Calculated properties

Sn3STe4Se (space group P1, No. 1) by rVV10 => ΔHf -0.19 eV atom⁻¹
BaRh3Sn2 (space group P6/mmm, No. 191) by WC (remark: doubtful: it includes the strain energy of another functional's geometry) => ΔHf -0.53 eV atom⁻¹
NaLaIn2Cl6 (space group R3) by MS0 => ΔHf -1.73 eV atom⁻¹
Ag2HgSnSe2Te2 (space group Fmm2, No. 42) by DFT-HSE06 (remark: doubtful: it includes the strain energy of another functional's geometry) => ΔHf -0.28 eV atom⁻¹
Fe7CoN2 (space group I4/mmm, No. 139) by PET-OMat-S (machine-learned potential) => ΔHf -0.07 eV atom⁻¹
RbAsH2 (space group Imm2, No. 44) by DFT-PBEsol => ΔHf -0.21 eV atom⁻¹
ordered ScGa0.5Al0.5 (space group Fm-3m, No. 225) by DFT-r2SCAN => ΔHf -0.55 eV atom⁻¹
ordered Ga0.5Al0.5P (space group R3m, No. 160) by mBEEF => ΔHf -0.62 eV atom⁻¹
Cs2K2OI2 (space group I4/mmm, No. 139) by MACE-MPA-0 (machine-learned potential) => ΔHf -1.47 eV atom⁻¹
Ag5Y (space group P4/mmm) by DFT-r2SCAN => ΔHf -0.10 eV atom⁻¹
ScZnPO (space group R-3m, No. 166) by MACE-MPA-0+D3(BJ) (machine-learned potential) => ΔHf -1.84 eV atom⁻¹
RhNi7 (space group Fm-3m) by PET-OMat-S (machine-learned potential) => ΔHf 0.02 eV atom⁻¹
Hf4ZrRh (space group P4/mmm, No. 123) by TM => ΔHf -0.28 eV atom⁻¹
Sn3S2Se (space group Immm) by DFT-PBEsol => ΔHf -0.46 eV atom⁻¹
Zr3WIn2C2 (space group P3m1) by DFT-r2SCAN => ΔHf -0.61 eV atom⁻¹
half-Heusler MgPdSb (space group F-43m) by PET-OMat-S (machine-learned potential) => ΔHf -0.61 eV atom⁻¹
NbV2Al3 (space group C2/m) by PET-OMAD-S (machine-learned potential) => ΔHf -0.22 eV atom⁻¹
Ti2AgAl3 (space group R-3m, No. 166) by DFT-PBEsol => ΔHf -0.29 eV atom⁻¹
Sn6Se2TeS3 (space group C2, No. 5) by DFT-r2SCAN => ΔHf -0.37 eV atom⁻¹
WNbRuNi (space group Pmmm, No. 47) by SCAN => ΔHf -0.05 eV atom⁻¹
kesterite Ag2ZnSiS4 by PET-OMat-S (machine-learned potential) => ΔHf -0.51 eV atom⁻¹
CsAg2RhCl6 (space group R-3, No. 148) by DFT-r2SCAN => ΔHf -1.07 eV atom⁻¹
NbAu2 (space group P6/mmm) by DFT-PBEsol => ΔHf -0.21 eV atom⁻¹
Mo2RhPt (space group P4/mmm, No. 123) by DFT (LDA) (remark: doubtful: it includes the strain energy of another functional's geometry) => ΔHf -0.26 eV atom⁻¹